{"compound": "gas-phase dissociation BH(tBu)2 → BH(tBu) + tBu", "method": "PBE0-D3(BJ)//ωB97X-D3(BJ)", "remark": "not checked against measurements", "bond cleavage energy at 0 K [eV]": 3.76}
{"compound": "gas-phase dissociation SeH(NHtBu) → SeH + NHtBu", "method": "ωB97M-V//ωB97X-D3(BJ)", "remark": "not checked against measurements", "bond cleavage energy at 0 K [eV]": 2.21}
{"compound": "the gas-phase dissociation Zr(SiMe3)(OMe)3 → Zr(OMe)3 + SiMe3", "method": "ωB97M-V//ωB97X-D3(BJ)", "remark": "not checked against measurements", "bond cleavage energy at 0 K [eV]": 2.58}
{"compound": "gas-phase dissociation TiH(vinyl)3 → TiH(vinyl)2 + C2H3", "method": "ωB97M-V//ωB97X-D3(BJ)", "remark": "not checked against measurements; unsure, as CCSD(T) disagrees", "bond cleavage energy at 0 K [eV]": 2.62}